{"compound": "Be3FeMo2", "space_group": "P63/mmc, #194", "method": "r²SCAN", "average volume per atom [Å^3/atom]": 11}
{"compound": "HfLa2N2S2", "space_group": "I4/mmm, #139", "method": "PBE", "average volume per atom [Å^3/atom]": 19}
{"compound": "LuAcO3", "space_group": "Imma", "method": "LDA", "magnetic moment [Bohr magnetons per atom]": 0.0}
{"compound": "La2LiO6Re", "space_group": "P21/c, #14", "method": "r²SCAN", "maximum local magnetic moment [μB]": 0.85, "magnetization [T]": 0.00, "magnetic energy difference ΔE = E_other − EFM (lowest-energy other order) [meV per magnetic atom]": -3}